Simulation summary

Compound & System & Method & Remark & ¹⁷O C_Q [MHz] \\
\hline
melt-quenched amorphous InGaZnO₄ (quench rate 3 K/ps) & O atom (bonded to 1 In, 1 Ga and 1 Zn; 2.71 Å from the defect) at an O vacancy holding one H (charge -1; as H on metal; the missing O was bonded to 1 In, 1 Ga and 2 Zn; nearest metals Zn at 1.6 Å, Zn at 1.9 Å, Ga at 2.2 Å, In at 2.6 Å and Ga at 3.0 Å) & LAK on r2SCAN geometries & such values missed their lab check; a learned potential made the glass; metals trap two of the electrons, and in HSE06 such forms are almost never as stable as charge +1 & 4.03 \\